First-principles data

With PBE0-D3(BJ)//ωB97X-D3(BJ), we obtain for the gas-phase dissociative electron attachment e⁻ + ZrCp(NH2)3 → Zr(NH2)3⁻ + Cp (remark: not checked against measurements) a minimum energy thermochemically required for the reaction at 0 K of 3.96 eV.

With HSE06, we obtain for Ta on Ga's site in β-Ga2O3 in C2/m (in its lowest form at each charge) (remark: the supercell may bias an open shell's anisotropy; not checked against measurements) a hydrostatic strain-induced shift in formation energy for charge state q = +1 at ΔV/V = -1.5%, with E_F at the valence band maximum of 111 meV, a hydrostatic strain-induced shift in formation energy for charge state q = +1 at ΔV/V = +1.5%, with E_F at the valence band maximum of -108 meV, a formation energy at -2% (001) biaxial strain relative to the unstrained crystal, charge state +1, Fermi level at the valence band maximum of 242 meV, a formation energy at +2% (001) biaxial strain relative to the unstrained crystal, charge state +1, Fermi level at the valence band maximum of -163 meV, a formation energy relative to the unstrained crystal at -1% strain under [100] uniaxial stress, charge +1, Fermi energy at the valence band edge of 2 meV and a formation energy relative to the unstrained crystal at +1% strain under [100] uniaxial stress, charge +1, Fermi energy at the valence band edge of -1 meV.